Cd2ZnTe2Se (Cmc2_1) / r2SCAN and r2SCAN+rVV10 / ω_LO,max 223 1/cm
ErSF (P4/nmm), T = 600 K / r²SCAN / median free path ℓ of the phonons that carry heat 9.1 nm / median heat-carrier speed 2.7 km s⁻¹ / median lifetime of the phonons responsible for heat conduction 3.1 ps
NaErGeO4 (Pnma) / r²SCAN / average vibrational frequency of the sodium atoms 205 1/cm / average vibrational frequency of the erbium atoms 139 1/cm / average vibrational frequency of the germanium atoms 301 1/cm / average vibrational frequency of the oxygen atoms 448 1/cm
Pt2TeSe3 (C2/m), electrons / HSE06 with spin–orbit coupling / Seebeck coefficient (1e+18 cm⁻³ doping, 900 K) -115 μV K⁻¹ / Seebeck coefficient (1e+19 cm⁻³ doping, 900 K) -155 μV K⁻¹ / Seebeck coefficient (1e+20 cm⁻³ doping, 900 K) -243 μV K⁻¹ / Seebeck coefficient (1e+21 cm⁻³ doping, 900 K) -110 μV K⁻¹